Ru(0001), with a quarter layer of O in hcp hollows (2×2) versus methylated amorphous SiO2 (a model of SiOCH), with 2.8 Si-CH3 and 1.4 OH per nm², initial uptake of tricarbonyl(2,3-dimethylbutadiene)ruthenium with no inhibitor, precursor at 10 Pa | transition-state theory on optB88-vdW//r²SCAN+rVV10 (no better than guessing on published processes) (remark: r2SCAN+rVV10 missed its lab check on sticking probabilities; first steps on ideal surfaces, not a film's selectivity; one patch of a glass that a learned potential made; the slab may have a lower form; this approach missed its lab check on selectivity; uptake on O-covered Ru may be too high; uptake on SiOCH may be too low) | log10 of the uptake rate on O-covered Ru over that on SiOCH (150 °C): 10.5